First-principles data

## LaCe5N6 (C2/m)
r²SCAN results
bulk modulus: 122 GPa

## tetragonal Ag9Au2Sn (P4/mmm, No. 123)
r²SCAN results
bulk modulus: 104 GPa